Computed values

Crystal	Symmetry	Functional	Result
CuAuTe2	C2/m	r2SCAN+rVV10	EFG V_zz (Au) -34.2 ×10²¹ V/m²; η_Q(Au) 0.05
rhombohedral AlZnPtSr	R3m	DFT (r2SCAN)	EFG V_zz (Pt) 23.6 ×10²¹ V/m²; η_Q(Pt) 0.00
rhombohedral Y2LaCa	R-3m	DFT (r2SCAN)	EFG V_zz (La) -1.98 ×10²¹ V/m²; η_Q(La) 0.00
triclinic Au2RuLa8C	P-1	DFT (r2SCAN)	EFG V_zz (Au) -11.0 ×10²¹ V/m²; η_Q(Au) 0.03
tetragonal AuCoSc2	P4/mmm	DFT (r2SCAN)	EFG V_zz (Au) -21.4 ×10²¹ V/m²; η_Q(Au) 0.00; Au quadrupolar coupling constant C_Q (absolute value) 283 MHz; Au NQR frequency ν_NQR (highest line) 141 MHz
rhombohedral IrTi3Se6	R-3	DFT (r2SCAN)	EFG V_zz (Ir) -0.30 ×10²¹ V/m²; η_Q(Ir) 0.00; Ir quadrupolar coupling constant C_Q (absolute value) 5.99 MHz; Ir NQR frequency ν_NQR (highest line) 3.00 MHz
monoclinic InIrY4Ge4	C2/m	DFT (r2SCAN)	EFG V_zz (Ir) 13.9 ×10²¹ V/m²; η_Q(Ir) 0.83; Ir quadrupolar coupling constant C_Q (absolute value) 274 MHz; Ir NQR frequency ν_NQR (highest line) 152 MHz
SrY2Ga2	P4/mbm	DFT (r2SCAN)	EFG V_zz (Sr) 10.2 ×10²¹ V/m²; η_Q(Sr) 0.00; Sr quadrupolar coupling constant C_Q (absolute value) 75.3 MHz; Sr NQR frequency ν_NQR (highest line) 12.5 MHz
tetragonal AuNi3La2Sb4	P-4m2	DFT (r2SCAN)	EFG V_zz (Au) -5.57 ×10²¹ V/m²; η_Q(Au) 0.00
Ca8AgAu2	Cm	DFT (r2SCAN)	EFG V_zz (Au) -10.3 ×10²¹ V/m²; η_Q(Au) 0.44; Au quadrupolar coupling constant C_Q (absolute value) 136 MHz; Au NQR frequency ν_NQR (highest line) 70.3 MHz
hexagonal Ga3IrNi2Hf3	P-62m	DFT (r2SCAN)	EFG V_zz (Ir) 33.1 ×10²¹ V/m²; η_Q(Ir) 0.00; Ir quadrupolar coupling constant C_Q (absolute value) 654 MHz; Ir NQR frequency ν_NQR (highest line) 327 MHz
tetragonal PtPdCoFe	I-4m2	DFT (r2SCAN)	EFG V_zz (Pt) 3.83 ×10²¹ V/m²; η_Q(Pt) 0.00